CsNdS2 (R-3m)
functional: MACE-MPA-0 (machine-learned potential)
heat of formation: -1.82 eV per atom

Ru₂AlP(1 0 0) (Cmcm), 7.7 Å slab
functional: r2SCAN
calculated band gap E_g: 0.00 eV

Rb₄CdZnSn₂ (C2/m), indium atom occupying a cadmium lattice site, with 25% indium
functional: PBEsol
calculated energy separation between the highest filled and lowest empty states: 0.000 eV

B2 CoGa (Pm-3m), Ta substituting for Ga, 1 in 16
functional: r2SCAN
remark: doubtful: the cells may be in different spin or electronic states, so their differences needn't come from the stated change
substitutional energy: -0.90 eV

Y₃IrAl₃SnGe (P3), neutral carbon in an interstitial position, 27-atom cell, μ_i = μ_i(pure element)
functional: PET-MAD-S 1.6 (machine-learned potential)
E_f: 0.94 eV

TaNb₇C₄ (P1̄), well-separated dopants
functional: r2SCAN
minimum Ta–Ta separation: 5.278 angstrom

Pt₄Zn₃Al (C2/m)
functional: HSE06
remark: doubtful
electronic density of states near the Fermi level (within about 0.4 eV): 0.141 states/eV per atom

WPd₃Cu₂(1 1 0) (P4/mmm), 3.9 Å slab
functional: PBEsol
surface formation energy: 2.15 J/m²